First-principles data

| Formula | Symmetry | System | Theory | Remark | Defect formation enthalpy ΔH$_f$ [eV] |
|---|---|---|---|---|---|
| Na2BiInSe4 | P2/m | neutral Bi-on-Na antisite (site 1 of 2), 32-atom cell, from the pure elements | HSE06 | doubtful: it includes the strain energy of another functional's geometry | 2.90 |
| MgCo$_6$GaC$_2$ | Fm$\bar{3}$m, no. 225 | neutral cobalt antisite on the magnesium site, supercell size: 40 atoms, reference: pure elements | PET-OMat-S (machine-learned potential) | - | 1.36 |
| Hf6Zr2Mn | P-62m | neutral Hf-on-Zr antisite, 27-atom cell, from the pure elements | r2SCAN+SOC | doubtful: it includes the strain energy of another functional's geometry | -0.01 |
| Pt$_5$SnSb | P4/mmm, no. 123 | neutral vacant platinum site (12-fold site), supercell size: 28 atoms, reference: pure elements | MACE-MPA-0 (machine-learned potential) | - | 0.14 |